{"formula": "gas-phase acac-for-silyl exchange Cu(acac)2 + SiH2Cl2 → Cu(SiHCl2)(acac) + Hacac", "case": "Hacac: acetylacetone (enol), acac: acetylacetonate", "xc": "ωB97M-V//ωB97X-D3(BJ)", "remark": "not checked against measurements", "heat of reaction ΔH at 298 K [kJ/mol]": 112.6, "free enthalpy of reaction Δ_rG at 100 °C and 1 bar [kJ/mol]": 97.4, "free enthalpy of reaction Δ_rG at 200 °C and 1 bar [kJ/mol]": 93.7, "free enthalpy of reaction Δ_rG at 300 °C and 1 bar [kJ/mol]": 90.1, "free enthalpy of reaction Δ_rG at 400 °C and 1 bar [kJ/mol]": 86.6}
{"formula": "gas-phase reaction MoO2(acac)2 + C6H5OH → MoO2(OC6H5)(acac) + Hacac", "case": "second reactant: a molecular model of a phenolic hydroxyl; surface modeled: an oxidised carbon mask, or a resist; Hacac: acetylacetone (enol), acac: acetylacetonate", "xc": "ωB97M-V//ωB97X-D3(BJ)", "remark": "not checked against measurements", "heat of reaction ΔH at 298 K [kJ/mol]": 25.2, "free enthalpy of reaction Δ_rG at 100 °C and 1 bar [kJ/mol]": 19.5, "free enthalpy of reaction Δ_rG at 200 °C and 1 bar [kJ/mol]": 18.5, "free enthalpy of reaction Δ_rG at 300 °C and 1 bar [kJ/mol]": 17.6, "free enthalpy of reaction Δ_rG at 400 °C and 1 bar [kJ/mol]": 16.9}
{"formula": "the gas-phase oxidative addition Ru(cod)(CO)2 + CH3CH2I → Ru(C2H5)(cod)I(CO)2", "case": "cod: 1,5-cyclooctadiene", "xc": "PBE0-D3(BJ)//ωB97X-D3(BJ)", "remark": "the same calculation in ωB97M-V missed its lab check on transition metals' reaction enthalpies", "heat of reaction ΔH at 298 K [kJ/mol]": -133.0}
{"formula": "gas-phase reaction RhHF5 + H2 → RhH2F4 + HF", "xc": "PBE0-D3(BJ)//ωB97X-D3(BJ)", "remark": "the same calculation in ωB97M-V missed its lab check on transition metals' reaction enthalpies; a species has a lower, rearranged form; a species is a high-lying quartet, not what would really form", "heat of reaction ΔH at 298 K [kJ/mol]": -78.0}